r2SCAN+SOC run on ZrAu4 intermetallic in I4/m, +2% biaxial (001) strain at constant perpendicular cell length finished: average DOS within approximately ±0.2 eV of the Fermi level = 0.348 states/eV per atom, elastic strain energy = 13.74 meV per atom, average of the two in-plane principal stresses (tension taken as positive) = 5.848 GPa
OFR2 run on Pt5Mn intermetallic in P4/mmm (remark: not the ground state) finished: average DOS within approximately ±0.2 eV of the Fermi level = 1.239 states/eV per atom, spin polarization near E_F = 19.93 %, largest atomic spin magnetic moment = 3.716 μ_B
DFT (PBEsol) run on magnesium zinc lanthanum germanide (MgZnLa2Ge2) in Immm, lattice parameters set to MgZnLa2Sn2 values finished: average DOS within approximately ±0.2 eV of the Fermi level = 0.509 states/eV per atom, G_Hill = 29.97 GPa, aggregate Young's modulus Y (VRH) = 70.10 GPa, Hill-averaged Poisson ratio = 0.170, longitudinal wave velocity of the polycrystalline aggregate = 3.754 km/s, transverse acoustic velocity v_T in polycrystalline form = 2.368 km/s
SOGGA run on TiCuPt3Al intermetallic in Amm2, lattice parameters set to TiCuAg3Al values finished: average DOS within approximately ±0.2 eV of the Fermi level = 0.600 states/eV per atom
DFT (PBEsol) run on PdIn in Pm-3m, +1.5% biaxial strain in the (111) plane finished: average DOS within approximately ±0.2 eV of the Fermi level = 0.357 states/eV per atom, average band velocity magnitude at E_F = 9.815 10⁵ m/s, average of the two in-plane principal stresses (tension taken as positive) = 3.082 GPa
DFT (PBEsol) run on FeNi2Ga intermetallic in P4/mmm, P = 5 GPa finished: average DOS within approximately ±0.2 eV of the Fermi level = 0.891 states/eV per atom, average band velocity magnitude at E_F = 1.987 10⁵ m/s, spin polarization near E_F = -75.43 %, largest atomic spin magnetic moment = 2.353 μ_B, MAE per atom (> 0 for easy axis) = 0.072 meV per atom, magnetocrystalline anisotropy constant K (K > 0 for an easy axis) = 1.051 MJ/m³
PBEsol+U run on PrCoSi in P4/nmm finished: average DOS within approximately ±0.2 eV of the Fermi level = 0.665 states/eV per atom, spin polarization near E_F = 54.73 %, largest atomic spin magnetic moment = 1.988 μ_B
vdW-DF2 run on Hf3Mn2Ag in P4/mmm finished: average DOS within approximately ±0.2 eV of the Fermi level = 0.755 states/eV per atom
SOGGA run on RuCo2CuNiAl5 in Amm2 finished: average DOS within approximately ±0.2 eV of the Fermi level = 0.405 states/eV per atom
hybrid DFT (HSE06) run on Sc2Ag2Cu2MgIn in P-4m2, lattice parameters set to Sc2Ag2Cu2InGa values finished: average DOS within approximately ±0.2 eV of the Fermi level = 0.442 states/eV per atom, G_Hill = 37.76 GPa, aggregate Young's modulus Y (VRH) = 101.0 GPa, elastic stiffness c11 = 166.2 GPa, elastic stiffness c12 = 51.18 GPa, elastic stiffness c13 = 92.76 GPa
DFT (LDA) run on Hf2RhCu3Al2 intermetallic in P3m1 finished: average DOS within approximately ±0.2 eV of the Fermi level = 0.519 states/eV per atom
DFT (PBEsol) run on Sc4C2SbAs in P-6m2, +1% biaxial strain parallel to (11-20) finished: average DOS within approximately ±0.2 eV of the Fermi level = 0.299 states/eV per atom, elastic strain energy = 2.057 meV per atom, average of the two in-plane principal stresses (tension taken as positive) = 2.072 GPa